{"compound": "the reaction Mo((CH3)3CN)2Cl2* → Mo(CH3C(CH2)(CH3)N)((CH3)3CN)Cl2* + H* on Mo(110) precovered with 2.3 (CH3)3CN per nm²", "system": "1.75 nm² cell", "method": "rev-vdW-DF2", "remark": "this method missed its lab check on clean surfaces' barriers", "apparent activation energy relative to the gas-phase reactant [eV]": -2.76, "ΔETS relative to the clean surface (gas-phase reference for both) [eV]": 2.07}